orthorhombic ordered MgTe<sub>0.2</sub>Se<sub>0.8</sub> (Immm) (+2% biaxial strain in the (100) plane, other dimensions held) was studied in DFT-HSE06, where its calculated E<sub>gap</sub> equals 1.46 eV. rhombohedral Ti<sub>5</sub>Zr<sub>2</sub>C<sub>3</sub>N<sub>4</sub> (R3m) (-1.2% biaxial strain in the (0001) plane) was studied in TASK, where its calculated E<sub>gap</sub> equals 0.00 eV. trigonal Nb<sub>3</sub>TiS<sub>8</sub> (P-3m1) (-3% biaxial strain in the (0001) plane, other dimensions held) was studied in GFN1-xTB (tight binding) (remark: doubtful: it relaxed to a cell whose proportions differ from the given one's by over 8%), where its calculated E<sub>gap</sub> equals 0.00 eV. Within DFT-r2SCAN, trigonal Ga<sub>3</sub>CuSc<sub>2</sub> (P3m1) is found to have a calculated E<sub>gap</sub> of 0.00 eV. Within DFT-HSE06, tetragonal PdMoTiHf (P4mm) (+3.6% biaxial strain in the (001) plane) is found to have a calculated E<sub>gap</sub> of 0.00 eV. Within DFT-HSE06, CsLiHg4Bi2 (P3m1) (on the lattice of CsNa4LiBi2) is found to have a calculated E<sub>gap</sub> of 0.00 eV. cubic Cu<sub>3</sub>N was studied in M06, where its calculated E<sub>gap</sub> equals 1.89 eV. Experiment gives it a band gap of 1.75 eV. Ge3Sc2Se3Te3 (R3m) was studied in r2SCAN+rVV10, where its calculated E<sub>gap</sub> equals 0.00 eV. Within rSCAN, WTi2Al3 (Amm2) (-1.2% uniaxial strain along [001]) is found to have a calculated E<sub>gap</sub> of 0.00 eV. Within r2SCAN+SOC, cubic Cu<sub>3</sub>Pt (Pm-3m) is found to have a calculated E<sub>gap</sub> of 0.00 eV. In the lab, it shows a band gap of 0 eV (ordered L1_2, metallic, no gap). monoclinic C<sub>4</sub>H<sub>4</sub>N<sub>8</sub> (P2<sub>1</sub>/c) (at 1 GPa) was studied in HSE06+D3, where its calculated E<sub>gap</sub> equals 3.48 eV. Within r2SCAN0, cubic perovskite NiTlF<sub>3</sub> (Pm-3m) is found to have a calculated E<sub>gap</sub> of 5.80 eV. Within DFT-HSE06, HfNbO4 (P-421m) is found to have a calculated E<sub>gap</sub> of 0.00 eV. Within DFT (LDA), tetragonal CuMn<sub>4</sub>Hf<sub>5</sub> (P4/mmm) is found to have a calculated E<sub>gap</sub> of 0.00 eV. Within DFT-PBEsol, cubic PtRhMo<sub>4</sub> (F-43m) is found to have a calculated E<sub>gap</sub> of 0.00 eV. Within DFT-r2SCAN, Zr3TaC2N2 (R-3m) (+2% biaxial strain in the (0001) plane) is found to have a calculated E<sub>gap</sub> of 0.00 eV.